DFT results

crystal; symmetry; case; functional; E_coh [eV atom⁻¹]
As4 Ru1 Si2; Pbca, #61; non-spin-polarized; r2SCAN+rVV10; 4.28
Ge2 K3 Na1 Si2; Pnma, #62; -; DFT (r2SCAN); 2.77